DFT results

monoclinic RbSr$_{3}$Cu$_{11}$GaO$_{16}$ (space group Cm) by HSE06 → formation energy -1.21 eV/atom
monoclinic CsScHf$_{3}$N$_{5}$ (space group C2/m) by r²SCAN+rVV10 → formation energy -1.81 eV/atom
triclinic Y$_{2}$HgMn$_{4}$Te$_{4}$O$_{24}$ (space group P$\bar{1}$) by r²SCAN+U → largest atomic moment 2.56 μB, magnetisation 0.00 T, lead of parallel spins over the best other order -1 meV per magnetic atom
normal spinel Mg2SnO4 (space group Fd-3m) by HSE06 → net magnetic moment 0.00 μB/atom
(10$\bar{1}$0)-oriented trigonal Na$_{3}$Ga$_{3}$(TeO$_{6}$)(AsO$_{4}$)$_{2}$ surface (space group P321) by PBEsol → surface energy 0.68 J/m2
monoclinic Ca$_{3}$Cd(O$_{2}$)$_{4}$ (space group P2) by r2SCAN → volume 12.2 Å³/atom
triclinic LiSc$_{12}$(NH)(NH$_{2}$)$_{5}$F$_{30}$ (space group P1) by r2SCAN → formation energy -3.09 eV/atom
triclinic NaY$_{11}$Zr$_{3}$TcO$_{24}$ (space group P1) by r2SCAN → shear modulus 54 GPa, Young's modulus 145 GPa
trigonal Zr$_{3}$CoAl$_{5}$ (space group P$\bar{3}$m1) by r2SCAN → bulk modulus 125 GPa
hexagonal Lu$_{4}$Ni$_{3}$Si$_{3}$I (space group P$\bar{6}$m2) by r2SCAN → shear modulus 39 GPa, Young's modulus 101 GPa
orthorhombic SrCu$_{3}$Al$_{2}$ (space group Cmmm) by r2SCAN → formation energy -0.23 eV/atom
hexagonal TiNb$_{2}$S$_{6}$ (space group P6$_{3}$/mcm) by vdW-DF3-opt2 → volume 18.6 Å³/atom